Computed values

* luzonite Ga$_{0.75}$Al$_{0.25}$As [P$\bar{4}$3m], point defect Ta$_{Ga}$, an ordered alloy: r²SCAN with HSE06 band edges (remark: spin-orbit coupling matters here, and is left out; less sure for a partly filled d or f shell; a charge may not be stable) ε(+/2+) − E$_{v}$ 0.25 eV, E$_{c}$ − ε(+/2+) 1.42 eV
* reaction Ru(dmbd)(CO)3* → Ru(dmbd)(CO)2* + CO* on Al-terminated RuAl(100) precovered with 14.9 Al per nm², 1.61 nm² cell, dmbd: 2,3-dimethylbutadiene: harmonic transition-state theory on RPBE//rev-vdW-DF2 (remark: the surface itself rearranges; an adsorbed state may be short-lived; the saddle has no imaginary mode on a rigid slab; the layer is metastable; the saddle is mainly another motion than the bond's breaking; may be too fast, as any rise to the separated fragments isn't counted; the reactant is unbound in this method, so this means little) lg(k$_{fwd}$/s⁻¹) at 200 °C 7.0, lg(k$_{fwd}$/s⁻¹) at 300 °C 8.0, lg(k$_{fwd}$/s⁻¹) at 400 °C 8.7